Computed values

Within r2SCAN, the perfect 60° dislocation in GaAs [#216] (Burgers vector 1/2⟨110⟩, line along ⟨110⟩, glide plane (111), core structure: glide set, with a 5/7 ring and a single period, dipole array with cores 20 Å apart) (remark: not checked against measurements) is found to have a d_min(Ga-As) at the As core of 2.38 Å, a d_max(Ga–As) at the As core of 2.63 Å and a homonuclear As-As bond length, As core of 2.46 Å.